BaCl2·H2O (Pnma): calculated and measured properties

Formation energy
- calculated, DFT-r2SCAN: -2.005 eV/atom
- measured: -278.4 kcal/mol for BaCl2(H2O), or -2.012 eV/atom (formation enthalpy, 298 K)

Density
- calculated, DFT-r2SCAN: 3.32 g/cm³
- measured: 3.28 g/cm³ (orthorhombic)